DFT results

Calculations on lithium tellurate (space group C2/m) with r2SCAN yield a magnetic moment per atom of 0.00 Bohr magnetons per atom.
Calculations on the yttrium zinc gallium oxide YZnGaO4 (space group R3m) with r2SCAN yield a magnetic moment per atom of 0.00 Bohr magnetons per atom.
Calculations on Li6BaPd (space group Immm) with r2SCAN yield a magnetic moment per atom of 0.00 Bohr magnetons per atom.
With r2SCAN+rVV10, we obtain for Pt4SiBi2 (space group P4/nmm) a magnetic moment per atom of 0.00 Bohr magnetons per atom.
Calculations on the bismuth titanium molybdenum oxide Bi2TiMoO8 (space group C2) with HSE06 yield a magnetic moment per atom of 0.00 Bohr magnetons per atom.
With r2SCAN+rVV10, we obtain for Tl4(HAsO4)2·H2O (space group C2) a magnetic moment per atom of 0.00 Bohr magnetons per atom.
Calculations on the lithium barium strontium fluoride Li4Ba3SrF12 (space group Im-3m) with PBEsol yield a magnetic moment per atom of 0.00 Bohr magnetons per atom.
With r2SCAN, we obtain for NaNbO3 (space group P-1) a magnetic moment per atom of 0.00 Bohr magnetons per atom.
Calculations on bismuth orthoarsenate (space group I4_1/a) with r2SCAN yield a magnetic moment per atom of 0.00 Bohr magnetons per atom.
Calculations on ThRhAu (space group P4/nmm) with r2SCAN yield a magnetic moment per atom of 0.00 Bohr magnetons per atom.
Calculations on the Ac-Ga compound AcGa2 (space group P6/mmm) with r2SCAN yield a magnetic moment per atom of 0.00 Bohr magnetons per atom.
Calculations on the Lu-Y-Pd-Cu compound Lu7Y2Pd6Cu (space group C2/m) with r2SCAN yield a magnetic moment per atom of 0.06 Bohr magnetons per atom.
Calculations on the Nb-W-Al compound Nb2W2Al11 (space group C2/m) with PBE yield a magnetic moment per atom of 0.00 Bohr magnetons per atom.
With r2SCAN+rVV10, we obtain for the cesium gold chloride Cs4AuCl3 (space group P4/mmm) a magnetic moment per atom of 0.00 Bohr magnetons per atom.
Calculations on InAlTeO6 (space group P312) with HSE06 yield a magnetic moment per atom of 0.00 Bohr magnetons per atom.
With r2SCAN, we obtain for the lithium palladium hydride Li4PdH4 (space group Cmcm) a magnetic moment per atom of 0.00 Bohr magnetons per atom.